the AbC/AcB structure of antiparallel (AP) bilayer HfSe₂ (compressive normal stress of 8 GPa across the layers, letters run bottom to top, capital letters denote anions) was studied in rev-vdW-DF2 (remark: not checked against measurements), where its valence band maximum relative to the vacuum above equals -5.602 eV and its conduction band minimum relative to the vacuum above equals -5.157 eV.

Within HSE06 on r2SCAN+rVV10 geometries, a heterobilayer with WS₂ on top of polar CuGaP₂Se₆ (cells: 2×2 on 1×1, strained to fit: polar layer, polar-layer dipole: away from WS₂, contact side: Cu-free) (remark: not checked against measurements) is found to have a valence band maximum relative to the vacuum above (at K in the supercell's folded zone) of -6.128 eV, a share of the valence band maximum on layer 1 from the bottom of 0.00 %, a share of the valence band maximum on layer 2 from the bottom of 100 %, a conduction band minimum relative to the vacuum above (at Γ in the supercell's folded zone) of -4.503 eV, a share of the conduction band minimum on layer 1 from the bottom of 98 % and a share of the conduction band minimum on layer 2 from the bottom of 2 %.